Al on Mg's site in MgHgZn2S4 (I-42m) was studied in r2SCAN with HSE06 band edges, where its (0/+) donor level above the valence band equals 2.65 eV and its (0/+) donor level below the conduction band equals 0.03 eV.
Ni on the Lu site in LuY3O6 (C2) (crystallographic site 2a located at 0, 0, 0) was studied in HSE06 (remark: further charges may be stable), where its (0/3+) transition level above the valence band equals 0.66 eV, its (0/3+) transition level below the conduction band equals 4.93 eV, its (-/0) acceptor level above the valence band equals 1.29 eV, its (-/0) acceptor level below the conduction band equals 4.30 eV, its (2-/-) double acceptor level above the valence band equals 4.39 eV and its (2-/-) double acceptor level below the conduction band equals 1.20 eV.
Within DD-RSH-CAM, Mg on the Y site in YCuW2O8 (P-1) (remark: further charges may be stable) is found to have a (-/0) acceptor level above the valence band of 2.25 eV and a (-/0) acceptor level below the conduction band of 1.22 eV.
N on O's site in Sm(IO3)3 (P21/c) (site 4e at 0.36 0.66 0.05) was studied in r2SCAN with HSE06 band edges (remark: 4f levels left out), where its (2+/3+) triple donor level above the valence band equals 0.30 eV, its (2+/3+) triple donor level below the conduction band equals 4.69 eV, its (-/0) acceptor level above the valence band equals 2.76 eV and its (-/0) acceptor level below the conduction band equals 2.23 eV.
F on S's site in chalcopyrite AgInS2 (I-42d) was studied in HSE06, where its (0/+) donor level above the valence band equals 1.51 eV and its (0/+) donor level below the conduction band equals 0.02 eV.
Within DD-RSH-CAM, an O-site vacancy in ilmenite magnesium metastannate (remark: further charges may be stable) is found to have a (+/2+) double donor level above the valence band of 3.62 eV, a (+/2+) double donor level below the conduction band of 2.40 eV, a (0/+) donor level above the valence band of 3.94 eV and a (0/+) donor level below the conduction band of 2.09 eV.
A defect pair of Si on the Hf site and Sc on the Hf site in ordered Hf0.5Zr0.5O2 (Pc) (alloy in an ordered configuration) was studied in HSE06 (remark: some electrons of Sc_Hf–Si_Hf(-2) may be the host's own; some electrons of Sc_Hf–Si_Hf(-3) may be the host's own), where its (3-/2-) triple acceptor level above the valence band equals 5.16 eV and its (3-/2-) triple acceptor level below the conduction band equals 0.42 eV.
A defect pair of a substitutional C impurity and a substitutional C impurity in diamond cubic elemental silicon was studied in HSE06, where its (-/0) acceptor level above the valence band equals 0.54 eV, its (-/0) acceptor level below the conduction band equals 0.60 eV, its (2-/-) double acceptor level above the valence band equals 0.94 eV and its (2-/-) double acceptor level below the conduction band equals 0.20 eV.
A Zn-on-Te antisite in ordered Mg0.75Zn0.25Te (P-43m) was studied in DD-RSH-CAM (remark: further charges may be stable), where its (2-/-) double acceptor level above the valence band equals 3.29 eV and its (2-/-) double acceptor level below the conduction band equals 0.18 eV.
Mg on the Y site in Y4Hf3O12 (P-1) (2i position, fractional coordinates 0.11, 0.13, 0.4) was studied in r2SCAN with HSE06 band edges, where its (-/0) acceptor level above the valence band equals 1.31 eV and its (-/0) acceptor level below the conduction band equals 4.81 eV.
Si on Al's site in chalcopyrite InAlAs2 (I-42d) was studied in r2SCAN+rVV10 with HSE06 band edges, where its (0/+) donor level above the valence band equals 1.63 eV and its (0/+) donor level below the conduction band equals 0.01 eV.
La on the Sr site in SrZn2As2 (P-3m1) was studied in r2SCAN with HSE06 band edges, where its (0/+) donor level above the valence band equals 1.14 eV and its (0/+) donor level below the conduction band equals 0.01 eV.
Within HSE06, As on Si's site in Ba2AgSi3 (Fddd) (site 16f at 0.12 0.47 0.12) is found to have a (0/+) donor level above the valence band of 0.16 eV and a (0/+) donor level below the conduction band of 0.01 eV.
A defect pair of a Ge-site vacancy and C on the Si site in zinc blende Si0.5Ge0.5 (alloy in an ordered configuration) was studied in r2SCAN (remark: C_Si–v_Ge(-1) can rearrange into a lower defect; C_Si–v_Ge(-2) can rearrange into a lower defect), where its (2-/-) double acceptor level above the valence band equals 0.67 eV.
Within HSE06, a native Ge interstitial in β-germanium disulphide (P2_1/c) (remark: further charges may be stable) is found to have a (0/2+) transition level above the valence band of 1.54 eV, a (0/2+) transition level below the conduction band of 1.93 eV, a (2-/0) transition level above the valence band of 3.13 eV and a (2-/0) transition level below the conduction band of 0.33 eV.
Within DD-RSH-CAM, Ni on the W site in double perovskite Sr2CaWO6 (P2_1/c) is found to have a (4-/3-) transition level above the valence band of 3.67 eV and a (4-/3-) transition level below the conduction band of 2.33 eV.